Computed values

formula; symmetry; method; formation energy [eV/atom]; experimental value
TiNbMoAl3Si3; Fdd2; r2SCAN meta-GGA; -0.41; -
CsGaSb2; P42/mnm; r2SCAN+rVV10; -0.46; -
Ga2AlGe3As3O18; P312; r2SCAN+rVV10; -1.84; -
Ni3RhPt2; P2/m; r2SCAN meta-GGA; -0.08; -
KNa2CuAgAuAs2; P-1; r2SCAN meta-GGA; -0.47; -
Ag2MgSiSe4; I-42m; HSEsol; -0.62; -
LiAgGa2O4; Pc; HSE06 hybrid DFT; -1.65; -
KNaTiGeO5; P4/nmm; r2SCAN meta-GGA; -2.41; -
Ta7Nb2Ga4C6; P2/m; DFT (PBEsol); -0.61; -
KBa23Bi15O60(SO4); R3m; r2SCAN meta-GGA; -1.93; -
Li2Pd2Be; I4/mmm; r2SCAN meta-GGA; -0.43; -
BaCdAlF7; P2/c; r2SCAN+rVV10; -3.64; -
Ba4Ta2Se9; C2/c; r2SCAN meta-GGA; -1.69; -
ordered In0.125Al0.875N; Cm; r2SCAN meta-GGA; -1.39; -
LaRuIrSi2; P4/nmm; r2SCAN meta-GGA; -0.98; -
GdGaAl22Ge6O48; P1; r2SCAN meta-GGA; -2.92; -
TaWSe4; P-3m1; r2SCAN+D4; -0.74; -
La2Si2O7 (lanthanum pyrosilicate); P-1; r2SCAN meta-GGA; -3.43; -
Ti2MoTe2S4; R-3m; r2SCAN meta-GGA; -1.09; -
ZrTa8Ni18; I4/mmm; r2SCAN meta-GGA; -0.32; -
K4Sc14S21; C2/m; r2SCAN meta-GGA; -2.12; -
Ba2La3Ru3; P6_3/mcm; r2SCAN+rVV10; 0.02; -
Sc5HfSe8; Immm; r2SCAN meta-GGA; -1.87; -
HfTi2Al2N2; P-3m1; r2SCAN meta-GGA; -1.17; -
AgGaAl2C; R-3m; r2SCAN meta-GGA; -0.02; -
NaGaSe2; I-4m2; r2SCAN+rVV10; -0.94; -
Ba3Zr2S7; Cmcm; r2SCAN+rVV10; -2.12; -
BaSiBO4F; Cc; r2SCAN meta-GGA; -3.18; -
NaHf5S8; P2/m; r2SCAN meta-GGA; -1.70; -
GeSe (germanium(II) selenide); Cmcm; r2SCAN+D4; -0.22; GeSe (Pnma): formation enthalpy = -50.3 kJ/mol (298.15 K)
MoBe2; Fd-3m; DFT (PBEsol); -0.31; -
TaNiPd2; I4/mmm; DFT-LDA; -0.46; -